rVV10 gives ordered Zr₀.₅Ti₀.₅SeS (No. 10) a near-Fermi-level density of states (DOS, window half-width ≈ 0.4 eV) of 0.236 states/eV per atom and a maximum zone-centre vibrational frequency of the computational cell of 314.8 1/cm.
DFT-HSE06 predicts that MnInAl (No. 131) (remark: not the ground state; doubtful) has an elastic stiffness constant C44 of 44.21 GPa, a Poisson's ratio from the Hill-averaged bulk and shear moduli of 0.240, a longitudinal sound speed in the polycrystalline material of 4.229 km/s, a polycrystalline shear wave velocity of 2.474 km/s and a ΘD (elastic) of 295.5 K.